Computed values

compound; space group; theory; remark; enthalpy of formation [eV atom⁻¹]
Zr6Ga2Al; P-62m; DFT-HSE06; doubtful: it includes the strain energy of another functional's geometry; -0.4